Simulation summary

gaseous Mo(O)EtCl, name: chloro(ethyl)oxomolybdenum by r2SCAN-D4//ωB97X-D3(BJ) (remark: not checked against measurements; a ground state's spin is unsure) → IP_vert 7.37 eV, adiabatic IP 7.25 eV, electron affinity at the fixed neutral geometry 0.56 eV, adiabatic EA (anion rearranges during geometry optimization) 2.52 eV
unfunctionalized (10-10) face of ZnO in the wurtzite structure, surface Zn atom (bonded to 3 O, and to Cl of the adsorbate; 0.1 Å below the adsorbate-free surface's top heavy atom) beside the adsorbed product of the step MoO2Cl2 → MoO2Cl* + Cl*, 0.75 nm⁻² coverage by HSE06 ΔSCF on r2SCAN+rVV10 geometries (remark: its lab check passed, but had no case like this; the product may have lower forms) → Zn 2p3/2 chemical shift referenced to the substrate's own Zn 2p3/2 line 0.28 eV
barium copper phosphide BaCu2P4 in #70, r2SCAN-optimized geometry with lattice parameters a < b < c by r²SCAN → G/A (ballistic) across (111) 0.0759 ×10¹⁵ S/m²
IrAl in Pm-3m, off-center N on Al's site by LAK + defect scattering theory (remark: not checked against measurements) → residual resistivity increase per at.% of defects, dilute limit 41.3 μΩ cm per at.%
gas-phase reaction Ag(acac) → Ag + acac, acac: acetylacetonato by a collision-limit estimate on CCSD(T)//PBE0-D3(BJ) (remark: not checked against measurements) → maximum possible log10 k∞ at 200 °C, k∞ in s⁻¹ -8.7, maximum possible log10 k∞ at 300 °C, k∞ in s⁻¹ -4.2, maximum possible log10 k∞ at 400 °C, k∞ in s⁻¹ -1.0
amorphous SiO2 with 4.1 OH per nm², reaction O-[C4H12NSi]* + WF6 → O-WF5* + [C4H12NSi]F at a full inhibitor layer of bis(dimethylamino)dimethylsilane (bound by SiMe2(NMe2)2 + H* → SiC4H12N* + C2H7N; 2.1 per nm²), 1.45 nm² cell, gas at 10 Pa by transition-state theory on HSE06-D3(BJ)//r2SCAN+rVV10 (remark: not checked against measurements; one patch of a glass that a learned potential made; the slab has a lower form; with estimated vibrations) → log10 of the rate constant from the adsorbed state in s⁻¹ at 400 °C -3.1
the gas-phase dissociative electron attachment e⁻ + Ta(NtBu)(NMe2)3 → Ta(NMe2)3⁻ + NtBu by ωB97M-V//ωB97X-D3(BJ) (remark: not checked against measurements) → Eth (thermochemical, 0 K) 6.28 eV
c-Si, substitutional Te atom paired with a substitutional B atom (Te_Si–B_Si), most favourable atomic arrangement for each defect charge by r²SCAN → min eig(Pij), elastic dipole tensor, q = +1, EF − E_VBM = 0 (positive for expansion) -2.6 eV, intermediate principal value of the elastic dipole tensor (positive = expansive) for charge state +1, Fermi level at the VBM -2.6 eV, largest principal value of the elastic dipole tensor in charge state +1 with the Fermi level at the VBM (positive for lattice expansion) -0.5 eV
pristine Ru(0001), reaction MoCl5 → MoCl4* + Cl* at a full inhibitor layer of ethanol (bound by EtOH → C2H5O* + ½ H2; 5.7 per nm²), less one molecule per cell,, 1.57 nm² periodic slab, gas held at 10 Pa by transition-state theory on r2SCAN+rVV10 (remark: not checked against measurements; an unconfirmed saddle; the inhibitors move aside, over an unknown barrier; with estimated vibrations) → Arrhenius activation energy of the surface reaction starting from the adsorbed state at 400 °C 0.51 eV, log10(ν / s⁻¹) of the reaction out of the adsorbed state at 400 °C 13.2, log10 of the rate constant from the adsorbed state in s⁻¹ at 400 °C 9.4, common logarithm of the rate coefficient for the reverse process (per second) at 400 °C 12.2, log10 of forward reaction events per site per second at 400 °C, disregarding the reverse reaction 4.1
gas-phase dissociation BH3(thf) → BH2(thf) + H, thf: tetrahydrofuran by B2GP-PLYP-D3(BJ)//ωB97X-D3(BJ) (remark: not checked against measurements) → energy required to break the bond at T = 0 K 4.24 eV
C dangling bond (backed by three Si, a C adatom over a second-layer C) with N in place of the C near the interface of SiO2 on the polar faces of 4H-SiC, 0.4 Å into a-SiO2 from interface 1 (a-SiO2 on Si-face (0001) 4H-SiC) by HSE (remark: one site in one model; this method missed its lab check) → A_iso(14N) of the atom with the highest spin population, q = +1 29.6 MHz
bare monoclinic HfO2(-111), ordered monolayer of the amine C4H11N (R-NH2 → RNH2*, R = butyl), 2.29 molecules per nm², 1 per cell by BEEF-vdW on rev-vdW-DF2 geometries (remark: this kind of calculation missed its lab check; such changes were mostly too negative) → coating-induced vacuum level shift without band bending -1.40 eV
gas-phase reaction e + GaCl2(NH3) → NH3⁺ + GaCl2 + 2e by B2GP-PLYP-D3(BJ)//ωB97X-D3(BJ) (remark: not checked against measurements) → Eth (thermochemical, 0 K) 10.98 eV
NiAl in Pm-3m, interstitial S by r²SCAN (remark: not checked against measurements; may not be converged with the cell's size) → formation energy relative to the most stable S site in the extreme Ni-rich limit, where a native defect has zero formation energy 2.69 eV, formation energy relative to the most stable S site in the extreme Al-rich limit, where a native defect has zero formation energy 2.55 eV, relative formation energy of S (most stable site = 0) at chemical potentials midway between the two limits 2.18 eV
O-loss channel forming PBr2⁻ in DEA to gaseous POBr2 by PBE0-D3(BJ)//ωB97X-D3(BJ) (remark: not checked against measurements) → Eth (thermochemical, 0 K) 3.09 eV
one Pd atom on free-standing graphene with a divacancy whose 4 rim atoms are alternately substituted by N and O by HSE06+rVV10 on r2SCAN+rVV10 geometries (remark: not checked against measurements; may not be converged; a trap on the path costs more to leave; leaving the opening costs more) → barrier to cross the sheet from its landing position 0.05 eV